{"compound": "Ti3Cu4Si2", "space_group": "P-62m", "system": "(10-10) surface, 5.2 Å film", "method": "HSE06", "density of states N(E) averaged over approximately EF ± 0.2 eV [states/eV per atom]": 0.567}